With rev-vdW-DF2, we obtain for Ni(CH₃C(CH₂)CH₃) adsorbed at the (100) face of NiAl with Al termination a nearest-neighbour Ni_ads–Al_surf distance of 2.30 angstrom, a d_min(Ni_ads-Ni_surf) of 2.67 angstrom, a nearest-neighbour C_ads–Al_surf distance of 2.34 angstrom, a longest Ni–C bond in the adsorbed species of 2.07 angstrom and a longest intra-adsorbate C-C bond length of 1.51 angstrom.